{"compound": "Ge3Si", "space_group": "P-3m1", "system": "+1.6% uniaxial strain along [0001]", "method": "RPBE", "E_strain [meV/atom]": 2.453, "σ_uniaxial (tensile > 0) [GPa]": 2.043}
{"compound": "corundum-type In2O3", "space_group": "R-3c", "method": "HSE06@PBE", "calculated direct gap Eg,dir [eV]": 2.681, "experimental value": "In2O3 (cubic, Ia-3): band gap = 2.8 eV"}